DFT results

Crystal & System & Method & Quadrupole coupling constant C$_Q$(²⁷Al) [MHz] & Voronoi atomic spin population ρ [electrons] \\
\hline
wurtzite AlN & Pd incorporated on the Al sublattice, charge 0, spin 3/2, about C3v symmetry, nucleus: Al with 4 N at 1.86 to 1.90 Å, 3.14 Å from the atom with the most spin, mean of 6 alike & PBEsol on HSE06 geometries & -2.22 & 0.014 \\
corundum (Al$_2$O$_3$) & Ca incorporated on the Al sublattice, charge +1, spin 1, about C1 symmetry, nucleus: Al with 6 O at 1.80 to 2.16 Å, 2.16 Å from the atom with the most spin & PBEsol on HSE06 geometries & -6.55 & -0.002 \\